acac loss from adsorbed MoO(acac), giving MoO* + acac*, on Mo(111), acac: acetylacetonate / RPBE//rev-vdW-DF2 (remark: this method puts whole depositions too far uphill) / reaction energy (each species adsorbed separately) -0.22 eV
the reaction CH2CHCHCH2O* → CH2CHCHCH2* + O* on Ru(10-11) / r²SCAN+rVV10//rev-vdW-DF2 (remark: not checked against measurements) / reaction energy (each species adsorbed separately) -0.89 eV